Simulation summary

AlScMgO4 (R3m, rhombohedral)
functional: HSE06
theoretical band-gap energy: 6.15 eV